DFT results

Calculations on CuAu-ordered AlGaN2 (space group P-4m2) ((001)-plane biaxial strain: +2%) with HSE06@PBE yield a calculated band gap of 4.07 eV.
With vdW-DF-cx, we obtain for CdZnGa4O8 (space group F-43m) a calculated band gap of 1.91 eV.